The (10-1) facet of Fe7Al12 (P-1) (Al-terminated, with Al, FeAl2, Al, Fe5Al2, Al, FeAl2, Al, Al, Al and FeAl3 beneath) was studied in DFT (r2SCAN), where its γ_surf equals 1.7 J m⁻². The point defect C(As) in ZB GaAs was studied in hybrid DFT (HSE06), where its total spin moment for q = -1 equals 0 Bohr magnetons. The point defect V(Sb) in CdSbP (C2) (in the growth environment that most promotes this defect) was studied in r2SCAN+rVV10 with HSE06 band edges, where its defect formation enthalpy with the Fermi energy at midgap equals 1.23 eV. Within DD-RSH-CAM, the point defect Nb(W) in YWN3 (C2/c) is found to have a triple donor level (3+/2+) above Ev of 1.21 eV, a triple donor level (3+/2+) below Ec of 2.54 eV, a transition level (2+/−) above Ev of 1.29 eV and a transition level (2+/−) below Ec of 2.46 eV. The (111) surface of Y3Pd5 (Cmcm) (ending in Y over Y and 2 Pd) was studied in DFT (r2SCAN), where its change in distance of the outermost Y atoms from the slab midplane on relaxation equals -0.28 Å. Within DFT (r2SCAN), the (110) facet of half-Heusler YPdBi (YPdBi-terminated, with YPdBi beneath) is found to have a directionally averaged tensile surface stress of 1.1 N/m. Within hybrid DFT (HSE06), the (011) facet of ScVPt2Sn2 (Pmn21) (Sc-terminated, with Pt beneath, from the bulk band edges) is found to have a valence band maximum below the vacuum level of 3.4 eV. The point defect F(i) in fluorite-type BaF2 was studied in r2SCAN with HSE06 band edges (remark: further charges may be stable), where its number of unpaired electrons (q = 0) equals 1 and its number of unpaired electrons (q = -1) equals 0.00. Within r2SCAN with HSE06 band edges, the point defect V(N) in MgMoN2 (P63/mmc) (in the growth environment that most promotes this defect) is found to have a defect formation enthalpy with the Fermi energy at midgap of 1.53 eV. Within DFT (r2SCAN), the (001) facet of ordered AgBSe1.5S0.5 (C2) (Ag-terminated, with Se beneath, from the bulk band edges) is found to have a valence band maximum below the vacuum level of 5.0 eV. The (101) facet of Si2BAs (I-42d) (Si-terminated, with As beneath, from the bulk band edges) was studied in DFT (r2SCAN), where its valence band maximum below the vacuum level equals 4.8 eV. Within DFT (r2SCAN), the (100) surface of CeYbS3 (Cmcm) (ending in CeYbS3 over CeYbS3) is found to have a directionally averaged tensile surface stress of 0.6 N/m. Interstitial O in YScO3 (Pnma) was studied in r2SCAN with HSE06 band edges, where its number of unpaired electrons (q = +1) equals 1, its number of unpaired electrons (q = 0) equals 0.00 and its number of unpaired electrons (q = -2) equals 0.00. Within r2SCAN with HSE06 band edges, N on O's site in SrMoO4 (P21/c) (site 4e at 0.34 0.6 0.01) (remark: further charges may be stable) is found to have an emission linewidth at 300 K for electron capture by the 0 charge state of 0.67 eV. The point defect V(Se) in ordered AgGaTe1.5Se0.5 (C2) was studied in r2SCAN+rVV10 with HSE06 band edges, where its number of unpaired electrons (q = +2) equals 0.00, its number of unpaired electrons (q = 0) equals 0.00, its number of unpaired electrons (q = -1) equals 1 and its number of unpaired electrons (q = -2) equals 0.00. The (111) facet of C15 YFe2 (terminated by half a layer of Fe, with Y beneath) was studied in DFT (r2SCAN), where its Fe magnetic moment (topmost sites, within atomic spheres) equals 2.71 Bohr magnetons and its Y magnetic moment (topmost sites, within atomic spheres) equals 0.39 Bohr magnetons. Within hybrid DFT (HSE06), the point defect Li(Sr) in SrZn2Sb2 (P-3m1) is found to have an acceptor level (0/−) above Ev of 0.01 eV and an acceptor level (0/−) below Ec of 0.36 eV. The (10-2) facet of ordered Hf0.25Ti0.75O2 (P-1) (HfTiO6-terminated, with 2 Ti beneath, from the bulk band edges) was studied in DFT (r2SCAN), where its electron affinity (EA) equals 4.0 eV. Within DFT (r2SCAN), the (101) facet of Zr3Pd4Bi2Sb2 (I-42m) (Pd-terminated, with ZrSb beneath, from the bulk band edges) is found to have a valence band maximum below the vacuum level of 4.2 eV. Migration of the Ag interstitial in anatase TiO2 (doubly positive, unpaired electrons: 1) was studied in RPA+ on HSE06's orbitals (remark: this method missed its lab check), where its activation energy for 3D migration equals 1.07 eV. The point defect Si(N) in pyrite-type GeN2 (Pa-3) was studied in DD-RSH-CAM, where its triple donor level (3+/2+) above Ev equals 0.00 eV, its triple donor level (3+/2+) below Ec equals 4.09 eV, its double donor level (2+/+) above Ev equals 0.23 eV, its double donor level (2+/+) below Ec equals 3.87 eV, its donor level (+/0) above Ev equals 0.82 eV and its donor level (+/0) below Ec equals 3.28 eV. Within DFT (r2SCAN), the (010) facet of Sc6AsS5 (C2/m) (Sc2S2-terminated, with Sc2AsS beneath) is found to have a change in distance of the outermost S atoms from the slab midplane on relaxation of 0.08 Å and a change in distance of the outermost Sc atoms from the slab midplane on relaxation of -0.21 Å. Within PBE0, the Al(B)-V(N) complex in hexagonal BN is found to have an E_bind (> 0 is attractive) for (Al(B)–V(N))[+] from Al(B)[0] + V(N)[+] of 2.50 eV and an E_bind (> 0 is attractive) for (Al(B)–V(N))[0] from Al(B)[0] + V(N)[0] of 3.11 eV. Within DFT (r2SCAN), the (110) facet of ZnGa2GeN4 (I-42m) (ZnGeN2-terminated, with N beneath, from the bulk band edges) is found to have a valence band maximum below the vacuum level of 6.1 eV. The (101) facet of La4N2Se3 (C2/c) (N-terminated, with LaSe beneath, from the bulk band edges) was studied in hybrid DFT (HSE06), where its electron affinity (EA) equals 2.3 eV. Within r2SCAN with HSE06 band edges, As on Si's site in chalcopyrite BeSiAs2 (I-42d) is found to have an emission bandwidth at 300 K for hole capture by a center of charge 0 of 0.21 eV. The (111) surface of ZrNi2 (Fd-3m) (ending in half a plane of Zr over Ni and, on the other side, ending in half a plane of Zr over 3 Ni) was studied in DFT (r2SCAN), where its surface energy γ̄ (mean of top and bottom surfaces) equals 2.11 J m⁻² and its mean tensile surface stress τ (in-plane average) equals 3.2 N/m. Within DFT (r2SCAN), the Al(Ge)-V(O) complex in rutile GeO2 (P42/mnm) is found to have a transition level (+/−) above Ev of 1.95 eV. Within r2SCAN with HSE06 band edges, Si on Ga's site in Sr2ScGaO5 (Ima2) (in the growth that favours it most) is found to have a defect formation enthalpy with the Fermi energy at midgap of 0.15 eV. The point defect Mg(Cu) in stannite-type Cu2ZnSnS4 was studied in hybrid DFT (HSE06), where its donor level (+/0) above Ev equals 1.14 eV and its donor level (+/0) below Ec equals 0.02 eV. S on Ge's site in GeSb4S7 (P21/m) was studied in r2SCAN+rVV10 with HSE06 band edges (remark: further charges may be stable), where its transition level (2+/0) above Ev equals 0.26 eV and its transition level (2+/0) below Ec equals 1.37 eV. Within DFT (r2SCAN), the (101) facet of CuZnF4 (C2/c) (terminated by 2 F, with CuZn beneath, from the bulk band edges) is found to have a valence band maximum below the vacuum level of 7.8 eV.